{"compound": "beta-calcium tetraborate", "system": "C replacing O (C_O), Wyck. 4b, frac. coords. 0.23 0.86 0.66", "method": "r2SCAN with HSE06 band edges", "remark": "further charges may be stable", "transition level above valence band (+4/+2) [eV]": 1.75, "transition level below conduction band (+4/+2) [eV]": 6.84, "transition level above valence band (+2/+1) [eV]": 2.04, "transition level below conduction band (+2/+1) [eV]": 6.55, "transition level above valence band (+1/0) [eV]": 2.09, "transition level below conduction band (+1/0) [eV]": 6.50}
{"compound": "Li2BeF4", "space_group": "R-3", "system": "(11-20) surface, ending in half a plane of F over 2 F and Li2Be", "method": "r2SCAN meta-GGA", "filled surface states above valence top [eV]": 0.61, "tensile surface stress averaged over directions [N/m]": 0.3}
{"compound": "BaAl2O(BO3)2", "space_group": "R32, no. 155", "system": "Ni replacing Al (Ni_Al)", "method": "HSE06 hybrid DFT", "transition level above valence band (+1/0) [eV]": 0.13, "transition level below conduction band (+1/0) [eV]": 6.25, "transition level above valence band (0/-1) [eV]": 2.64, "transition level below conduction band (0/-1) [eV]": 3.74}
{"compound": "ScV2Al20", "space_group": "Fd-3m", "system": "dilute P solute", "method": "r2SCAN meta-GGA", "remark": "it replaces Al; with a chemical potential of 0.0 eV for the replaced atom", "heat of solution from its element [eV]": 0.43}
{"compound": "monoclinic zirconia", "space_group": "P21/c, no. 14", "system": "vacancy-F pair (V_Zr–F_O)", "method": "HSE06 hybrid DFT", "remark": "the host may rearrange around F_O–v_Zr(+1); F_O–v_Zr can rearrange into a lower defect; the host may rearrange around v_Zr(0); v_Zr can rearrange into a lower defect", "binding energy (positive if they attract) (F_O(+1) + v_Zr(0) → F_O–v_Zr(+1)) [eV]": 0.40}
{"compound": "Bi3P", "space_group": "R3m, no. 160", "method": "r2SCAN+rVV10", "layer spacing in the crystal [Å]": 7.65, "shortest contact between layers [Å]": 3.55}
{"compound": "Sc6MgIn(101) slab", "space_group": "P4/mmm, no. 123", "system": "ScMg termination above 2 Sc and, on the other side, 2 Sc termination above ScIn", "method": "r2SCAN meta-GGA", "mean surface energy [J/m²]": 1.36, "mean tensile surface stress averaged over directions [N/m]": 1.0}
{"compound": "K2Ag4S3", "space_group": "C2/m, no. 12", "system": "H in an interstitial position (H_i)", "method": "HSE06 hybrid DFT", "remark": "further charges may be stable", "transition level above valence band (+1/-1) [eV]": 0.85, "transition level below conduction band (+1/-1) [eV]": 0.03}
{"compound": "Cu2MgO4", "space_group": "I41/a, no. 88", "system": "O monovacancy (V_O), Δμ from equilibrium with the host's decomposition products", "method": "r2SCAN with HSE06 band edges", "remark": "further charges may be stable", "formation energy with Fermi level in mid gap [eV]": 1.51}
{"compound": "wurtzite zinc sulfide", "system": "small hole polaron", "method": "r2SCAN meta-GGA", "remark": "no self-trapped carrier was found", "trapping energy [eV]": 0.00}
{"compound": "Ga4SnS7", "space_group": "Pc, no. 7", "system": "Sb replacing Sn (Sb_Sn), at the chemical potential limit most favorable to the defect", "method": "r2SCAN with HSE06 band edges", "formation energy with Fermi level at valence band top (charge +1) [eV]": -1.16, "formation energy with Fermi level at valence band top (charge 0) [eV]": 1.09, "formation energy with Fermi level at valence band top (charge -1) [eV]": 3.35, "formation energy with Fermi level at valence band top (charge -2) [eV]": 6.11, "formation energy with Fermi level at valence band top (charge -3) [eV]": 8.37}
{"compound": "Y4Hf3O12", "space_group": "P-1", "system": "Al on Hf's site, site 2i at 0.49 0.99 0.75", "method": "r2SCAN with HSE06 band edges", "remark": "further charges may be stable", "transition level above valence band (0/-1) [eV]": 1.34, "transition level below conduction band (0/-1) [eV]": 4.78}